Calculated properties

According to PET-MAD-S 1.6 (machine-learned potential), the (111) facet of nickel disilicide (NiSi$_{2}$) [Fm$\bar{3}$m, No. 225] (18.7 Å thick) has a surface energy of 1.27 J/m2.
According to DFT (PBEsol), the (110) facet of Cr$_{2}$Nb$_{2}$CN [P4mm, No. 99] (4.3 Å thick) (remark: doubtful) has a surface energy of 2.25 J/m2.
According to DFT (r2SCAN), Cd$_{Al}$ (site 3 of 3) in Al$_{3}$LuN$_{4}$ [P3m1, No. 156] (doped with 16.7% cadmium) (remark: doubtful) has a theoretical widest gap near the Fermi level of 0.884 eV.
According to DFT (PBE), the (11$\bar{2}$0) facet of TiSi$_{3}$C$_{4}$ [P3m1, No. 156] (4.7 Å thick) (remark: doubtful: it includes the strain energy of another functional's geometry) has a surface energy of 2.48 J/m2.
At the SevenNet-0+D3(BJ) (machine-learned potential) level, a neutral Li interstitial in LiAgTaNbO6 [C2] (30-atom cell, from the pure elements) shows a formation energy of -1.94 eV.
At the DFT (PBEsol) level, neutral V$_{N}$ (next to 2 Ge and 1 Si) in Ge$_{5}$SiN$_{8}$ [I$\bar{4}$, No. 82] (relative to the pure elements, supercell of 28 atoms) shows a formation energy of 3.34 eV.
At the DFT (PBE) level, Ni$_{Cu}$ in Al$_{6}$CuAg [Pmmm, No. 47] (1 out of 4) shows a substitution energy of -0.60 eV.
At the DFT-LDA level, Ga substituting for Ge in GeSb2S4 [R3m] (1 in 4) shows a theoretical widest gap near the Fermi level of 0.360 eV and a theoretical gap between filled and empty levels of 0.000 eV.